Computed values

DFT (r2SCAN) gives Zr$_2$CuIn [I4/mmm, #139] a mean Bader basin volume (Zr) of 18.9 Å³, a mean Bader basin volume (Cu) of 16.3 Å³ and a mean Bader basin volume (In) of 23.6 Å³.